First-principles data

When perovskite SrZrO3 with 1 N_O and 1 F_O substitutions in 8 formula units (minimum-energy configuration among those sampled, fully optimized, P1 symmetry, a ≤ b ≤ c in pseudocubic notation) is calculated with GGA-PBEsol (remark: not checked against measurements; the cell is polar, so this may be a frozen ferroelectric's response; includes local shifts around the defects), the ionic polarization from formal charges is 1.6 μC/cm².

When Sr on Hf's site next to W on Hf's site in HfZrO4 [Pc] (polar orthorhombic phase, Hf and Zr in alternate (001) planes, charge 0, atom: O with 1 W at 1.79 Å, 1 Zr at 2.32 Å and 1 Sr at 2.48 Å, 1.8 Å from the defect) is calculated with r²SCAN, the Bader charge of O (ground state) is -1.09 e and the change in the Bader charge of O (from the perfect crystal) is 0.23 e.

When a C atom (bonded to H and 2 C; one of 2 alike) of intact adsorbed CoCp2 on clean (010) face of orthorhombic NiSi (Pnma, shortest axis b) (0.89 nm⁻² coverage) is calculated with r2SCAN+rVV10 (remark: the thin slab distorts; the surface is metastable, as it has a lower form; partly dissociated, with a bond stretched by over 18%; a bond of the surface opens), the bond length C-H is 1.08 Å, the shortest bond length C-C is 1.37 Å, the longest bond length C-C is 1.43 Å and the height above the adsorbate-free surface's top heavy atom is 3.1 Å.

When the reaction Ti(CH3NCH2)(N(CH3)2)3* → Ti(N(CH3)2)3* + CH3NCH2* on Si/Ti-terminated C54-TiSi2(131) (axes a < b < c) is calculated with RPBE//rev-vdW-DF2 (remark: this method puts whole depositions too far uphill), the reaction energy (each species adsorbed separately) is -1.54 eV.

We ran HSE06-D3(BJ)//r2SCAN+rVV10 on the reaction SiH2Cl* + H* → SiH2* + HCl(g) (elimination from an adsorbed fragment; the group's Cl leaves with the other site's H, and its Si atom bonds to that site) at the two atoms of one dimer (Si-SiH2Cl and Si-H) on otherwise H-terminated 3C-SiC(001)-(2×1) surface (1.52 nm² slab cell) (remark: not checked against measurements; other bonds change too) and found that its reaction energy (to the separated products) is 2.85 eV, its reaction energy (to the adsorbed products, before desorption) is 2.57 eV and its desorption energy of the gaseous product is 0.28 eV.

We ran r2SCAN+rVV10//rev-vdW-DF2 on the reaction Al(acac)I* → AlI* + acac* on Al/Cu-terminated η2-CuAl(001) (axes b < c < a) (acac: acetylacetonate) (remark: the same calculation in rev-vdW-DF2 missed its lab check) and found that its activation barrier from the adsorbed reactant is 1.83 eV.

We ran PBEsol (partly with r2SCAN force constants) + T-matrix and Boltzmann transport on a Zr atom occupying an In lattice site in ZnInGaO4 [R3m] (ordered model, q = +1, n_def = 1×10²⁰ cm⁻³, without phonon-carrier scattering) (remark: the same calculation in r2SCAN missed its lab check on dopants that give free carriers; the defect's scattering is probably a little low; the change in the bonds probably reaches beyond the atoms calculated; the real, disordered material conducts heat much less well) and found that its lattice thermal conductivity at 300 K (along c) is 16.2 W/(m K).

When the reaction Zn(C2H5)2* + WF6* → Zn(C2H5)2F* + WF5* on W(110) is calculated with RPBE//rev-vdW-DF2 (remark: this method puts whole depositions too far uphill; an adsorbed state has a lower form, perhaps behind a barrier; an adsorbate has partly split), the reaction energy (each species adsorbed separately) is -1.31 eV.